Formula & Symmetry & System & Theory & Remark & Result \\
\hline
Mg1 Pt2 Si2 Sr1(10-10) surface & P-3m1 & 11.0 Å slab & r2SCAN+D3(BJ)-ATM+SOC & doubtful & density of states within about 0.2 eV of the Fermi level 0.469 states/eV per atom \\
Li4Mg4Bi3As & P-43m & - & PBEsol & - & hole mass (harmonic mean over directions) 0.124 m_e; shear modulus (Hill average) 25.63 GPa; Young's modulus (Hill average) 62.55 GPa; highest zone-centre vibration of the computed cell 359.8 cm⁻¹; energy of mixing from LiMgAs and LiMgBi in the F-43m structure 19.42 meV/atom; Poisson's ratio (Hill average) 0.220 \\